DFT results

Compound, Theory, Remark, Defect segregation energy with respect to bulk TiN (negative = bound) [eV]
diffusion of the N vacancy along the Σ3 (112)[1-10] symmetric tilt grain boundary in rock-salt TiN, DFT (r2SCAN), not checked against measurements, -0.43